| Compound | Symmetry | System | Theory | Remark | Result |
|---|---|---|---|---|---|
| a Si vacancy near the interface of SiO2 on Si0.75Ge0.25(110) strained to Si | - | 8.5 Å into the Si0.75Ge0.25 from interface 2, at a site bonded to 1 Ge + 3 Si | hybrid DFT (HSE06) | one site in one model | total spin magnetization in charge state 0 0.00 μB; minimum Si-Ge distance across the vacancy (q = 0) 2.83 angstrom |
| reaction vtms* → Si(CH3)3* + CH2CH* on Al/Cu-terminated θ-CuAl2(101) | - | vtms: vinyltrimethylsilane, SiC5H12 | rev-vdW-DF2 | the surface itself rearranges | length of the breaking C-Si bond in the transition state 2.52 angstrom; ν‡ (magnitude of the imaginary frequency, fixed slab) 96 cm-1; transition-state net Bader charge of the adsorbate -1.32 e; ZPE difference between transition state and initial state -0.02 eV |
| gas-phase conversion of RuOClF₃ to RuOCl₂F₂ via protonolysis by HCl with release of HF | - | - | transition-state theory with Eckart tunneling on r2SCAN-D4//ωB97X-D3(BJ) | the same calculation in ωB97M-V missed its lab check on rates | log10 rate constant (cm3 molecule-1 s-1, 100 °C, high-P limit) -16.3; log10 rate constant (cm3 molecule-1 s-1, 200 °C, high-P limit) -15.7; log10 rate constant (cm3 molecule-1 s-1, 300 °C, high-P limit) -15.3; log10 rate constant (cm3 molecule-1 s-1, 400 °C, high-P limit) -15.0 |
| hydroxylated α-cristobalite SiO₂(101) (single silanols, 4.9 OH/nm²) | - | band of the O-H stretch of weakly hydrogen-bonded OH bonded to Si (the lower in wavenumber of 2 such; one mode per cell) at the reacting site after the step O-H* + HfCp2Me2 → O-Hf(C5H5)2Me* + CH4, lateral cell size 1.6 nm² | DFT (PBEsol) | such values missed their lab check in r2SCAN+rVV10; the product may have lower forms | harmonic vibrational wavenumber ν̃ 3407 cm-1 |
| (100) surface of Si₀.₅Ge₀.₅ with each dimer capped by OH at silicon and H at germanium, the groups alternating sides along the row | - | surface Ge atom (bonded to O, Ge and 2 Si; 2.8 Å below the adsorbate-free surface's top heavy atom) beside reacted F2 (split into 2 × F (on Si)), at a coverage of 0.82/nm² | r2SCAN on r2SCAN+rVV10 geometries | one random arrangement of the alloy; other products may be lower | ground-state QTAIM charge of Ge 0.40 e; Bader charge on core-ionised Ge, counting the hole's positive charge 0.02 e |
| AlN | - | Pd_Al center, charge -2, spin 1/2, about Cs symmetry, nucleus: N with 3 Al at 1.79 to 1.82 Å and 1 Pd at 2.20 Å, 2.2 Å from the atom with the most spin, mean of 2 alike | r2SCAN on HSE06 geometries | - | CQ(¹⁴N) 1.01 MHz; ∫(ρ↑ − ρ↓) dV over the atom's Voronoi cell 0.057 electrons |
| aqueous cleavage of the Si-O bond of Si(CF₃)(OH)₂-OSiH₃ (a cluster model of a low-k film or a silane's monolayer) by water | - | microsolvated by 3 additional waters, in pure water, associative channel | r2SCAN-D4/SMD//B3LYP-D4 | this method missed its lab check; in ωB97M-V/SMD it lies below a neighboring minimum, so is no barrier from that side | TS2 free energy referenced to the free reactants (H-transfer step, T = 25 °C) 22.9 kJ mol⁻¹; ΔG‡ for H transfer via TS3 measured from the separated reactants at 25 °C 27.0 kJ mol⁻¹ |
| free film of body-centred tetragonal (P42/mnm) ZnO | - | μ_H2O − E_H2O(gas) = -1.5 eV at 0 K, bulk plus surface energy terms only | r2SCAN+rVV10 | this method missed its lab check; rough under about 2 nm | thickness below which it is more stable than the wurtzite (P63mc) phase (at that phase's density) 1.4 nm |
| Ta(C₂O₄)₂(OH)₂(H₂O)⁻ (aq) | - | pentagonal bipyramidal, singlet, ligand bound by 4 carboxyl O; ligand, in any protonation state: oxalate | B3LYP-D4/C-PCM with no outer waters | - | min. Ta–O bond length (ligand carboxyl O) 2.062 angstrom; d_max(Ta–O_carboxyl) 2.155 angstrom; shortest Ta–O(hydroxo) bond distance 1.900 angstrom; longest Ta–OH bond 1.951 angstrom; Ta–Ow bond distance 2.268 angstrom |
| Mo(PF₃)₄ adsorbed on the Mo/N-terminated (001) surface of β-Mo₂N | - | - | r2SCAN+rVV10//rev-vdW-DF2 | the same calculation in rev-vdW-DF2 missed its lab check; some starts fell apart, so it may be short-lived | formation energy taking Mo(s), HF(g), PH₃(g) and H₂(g) as the reference states -11.41 eV |
| AlRu | Pm3̄m | K_Al center, chemical potentials bounded by the elemental phases or spontaneous vacancy formation, competing compounds not considered | RPBE on r2SCAN geometries | not checked against measurements | heat of solution of bulk potassium at the Ru-rich limit 6.75 eV; heat of solution of bulk potassium at the Al-rich limit 8.02 eV |
| interstitial H defect in the near-interface region of a HfO₂/SiO₂/Si₀.₅Ge₀.₅(001) stack with the Si₀.₅Ge₀.₅ strained to match Si | - | 0.6 Å into the amorphous SiO2 from interface 1, the upper (001) face of Si0.5Ge0.5 against SiO2, bonded to 1 Ge + 1 Si at charge +1, bonded to 1 Si at charge -1, Fermi level at the VBM of Si0.5Ge0.5, against H2 molecules | HISS | one site in one model; its depth differs with its charge; not checked against measurements | E^f (q = +1) 0.79 eV |